Calculated properties

At the DFT (PBEsol) level, GaCsSbH [No. 156] shows a lowest optical phonon frequency at Γ (imaginary shown as negative) of 63.06 cm⁻¹.